r2SCAN+rVV10 with independent particles and HSE06's gap, at long wavelengths predicts that SbAs3S6 [Pc] (gap: HSE06, wavelength: 589, thickness: 500) has a static refractive index in the independent-particle approximation of 2.62 and a long-wavelength birefringence in the independent-particle approximation of 0.258.

r2SCAN+rVV10 with independent particles and r2SCAN+rVV10's gap, at long wavelengths gives Cs2CdGe4 [Imm2] (gap: own, wavelength: 1550, thickness: 500) a static refractive index in the independent-particle approximation of 2.82 and a long-wavelength birefringence in the independent-particle approximation of 0.678.